tetragonal Ba2AuSb [P4/mmm], Sr(Ba) defect, 1 of 16 replaced by DFT (PBEsol) -> energy of substitution 0.06 eV
HfCr2Al5 [C2/m], Ti substituting for Hf, 1 in 4 by MS-B86bl (remark: doubtful: it includes the strain energy of another functional's geometry) -> energy of substitution -2.47 eV
rhombohedral CoNi2Sn4 [R-3m], Mn(Ni) defect, 1 of 8 replaced by MACE-MPA-0 (machine-learned potential) -> energy of substitution 0.77 eV
hexagonal LaPtAs [P-6m2], Hf(La) defect, 1 of 12 replaced by vdW-DF-C09 (remark: doubtful: it includes the strain energy of another functional's geometry) -> energy of substitution 1.81 eV
orthorhombic CuCoGaO4 [Imma], Ge(Co) defect, 1 of 4 replaced by DFT (PBEsol) (remark: not the ground state; doubtful) -> energy of substitution -2.19 eV
trigonal Cu2Al3 [P-3m1], Ta(Al) defect (6-fold site), 1 of 27 replaced by hybrid DFT (HSE06) (remark: doubtful: it includes the strain energy of another functional's geometry) -> energy of substitution 2.17 eV
thortveitite-type scandium pyrosilicate, Cr(Si) defect, 1 of 8 replaced by DFT (PBEsol) -> energy of substitution 3.55 eV
D022 NbAl3 [I4/mmm], Pd substituting for Nb, 1 in 9 by vdW-DF2 -> energy of substitution 0.84 eV